Crystal; Symmetry; Theory; Result
CsNiNp2S4; Cmcm, orthorhombic; r2SCAN; "cesium 5p occupation number per atom 6.0; cesium 5p band centre (filled states only, Fermi level at zero) -9.09 eV; nickel 3d occupation number per atom 8.8; nickel 3d band centre (filled states only, Fermi level at zero) -1.72 eV; neptunium 6d occupation number per atom 2.1; neptunium 5f occupation number per atom 4.2"
PdAuSe4; P2/m, monoclinic; r2SCAN; Fermi-level DOS including spin-orbit effects 0.44 per eV per atom
NH4SbF6; C2/c, monoclinic; r²SCAN+rVV10; splitting of the top two valence bands 0.00 eV
La2(CN2)3; C2/m; r2SCAN; "Pugh's ratio B/G 3.01; longitudinal wave velocity 5.67 km s⁻¹; transverse sound velocity 2.72 km s⁻¹; mean sound speed 3.06 km s⁻¹; Debye temperature θ_D 369 K; κ_ph,min 1.0 W m-1 K-1"